Computed values

When the titanium tin sulfide TiSnS₂ (R3̄m, #166) is calculated with r2SCAN+rVV10, the share of sunlight that a flat surface absorbs is 42 %, the plasmonic quality −ε1/ε2 at 633 nm is 0.52 and the reflectance at 633 nm is 54 %.
When RbAu2P (P-3m1) is calculated with r2SCAN+rVV10, the energy of formation is -0.18 eV per atom.
When the bismuth gallium selenide BiGaSe₃ (Cm, #8) is calculated with r2SCAN+rVV10, the lowest optical vibration at Γ is 15 cm⁻¹, the highest vibration at Γ, with the longitudinal shift is 289 cm⁻¹ and the mean frequency of the polar vibrations is 97 cm⁻¹.
We ran r2SCAN on the thorium aluminum carbide Th₃AlC (Pm3̄m, #221) and found that its share of sunlight that a flat surface absorbs is 37 %, its plasmonic quality −ε1/ε2 at 633 nm is 0.43, its reflectance at 633 nm is 65 % and its transmittance of daylight through a film 10 nm thick is 23 %.
When Na₃BN₂ (C2/m, #12) is calculated with r2SCAN+rVV10, the energy of formation is -0.63 eV per atom.
When BeCN₂ (Pc, #7) is calculated with r2SCAN, the density is 2.20 g/cm³, the energy above competing phases is 5 meV/atom and the cohesive energy is 5.84 eV/atom.
When kyawthuite (bismuth antimonate) is calculated with r2SCAN, the hole mass in the heaviest direction is 9.98 mₑ, the holes' distance to the next band at their edge is 0.26 eV, the electrons' least distance to the next band, among the states near their edge is 0.74 eV, the holes' least distance to the next band, among the states near their edge is 0.10 eV, the mean mass of the heavier carrier is 2.52 mₑ and the ratio of the heavier carrier's mean mass to the lighter one's is 3.34.
When the scandium copper silicide ScCuSi (I4/mmm, #139) is calculated with r2SCAN, the volume is 15.8 Å³ per atom.
We ran r2SCAN on the scandium titanium boride ScTi₂B₆ (P6/mmm, #191) and found that its volume is 9.0 Å³ per atom.
When LiMg2Pt2P2 (P-4m2) is calculated with r2SCAN, the share of sunlight that a flat surface absorbs is 56 %, the plasmonic quality −ε1/ε2 at 633 nm is 0.00, the reflectance at 633 nm is 35 %, the transmittance of daylight through a film 10 nm thick is 44 %, the contrast of the reflectance between polarisations at 633 nm is 4 points and the ratio of the second-greatest to the greatest of the three principal plasma energies is 1.
When PbTiO₃ (lead titanate) (R3m, #160) is calculated with r2SCAN, the density-of-states mass of the electrons is 5.152 mₑ, the electron mass in the lightest direction is 2.00 mₑ, the electron mass in the heaviest direction is 2.28 mₑ, the electrons' distance to the next band at their edge is 0.18 eV, the density-of-states mass of the holes is 1.54 mₑ and the hole mass in the lightest direction is 0.569 mₑ.
We ran r2SCAN+D4 on the mercury bromide Hg₂Br (C2/m, #12) and found that its mean electron mass is 0.18 electron masses.
We ran r2SCAN on BiBO3 (R-3c) and found that its energy of formation is -1.97 eV per atom.
We ran r2SCAN+rVV10 on the thallium hafnium selenide Tl₂HfSe₃ (C2/m, #12) and found that its net moment is 0.00 μB per atom.
When SICl (C2/c) is calculated with a learned potential, harmonic, on a structure that the potential relaxed and DFT didn't, the lowest optical phonon at Γ (negative if imaginary) by a learned potential is 10 cm⁻¹, the highest phonon at Γ without the LO shift by a learned potential is 531 cm⁻¹, the lowest phonon among the waves that double the cell (negative if imaginary) by a learned potential is -9 cm⁻¹ and the top of the phonon spectrum by a learned potential is 533 cm⁻¹.
We ran r2SCAN on the sodium silver hafnium oxide Na₃AgHf₂O₆ (C2/m, #12) and found that its calculated least direct gap is 2.98 eV.